DFT results

When VFe2Be [Fm-3m] (on the lattice of VFe2Al) is calculated with DFT-PBE, the magnetic moment is 0.2 μB per atom.
When PbCaFeBiO6 [F-43m] is calculated with DFT-PBEsol, the magnetic moment is 0.3 μB per atom.
We ran DFT-PBEsol on Sr<sub>2</sub>Cu<sub>3</sub>O<sub>4</sub>I<sub>2</sub> [I4/mmm] (remark: doubtful) and found that its magnetic moment is 0.0 μB per atom.
We ran DFT-PBE on CrPtAs [P-62m] (on the lattice of CrNiAs) and found that its magnetic moment is 1.0 μB per atom.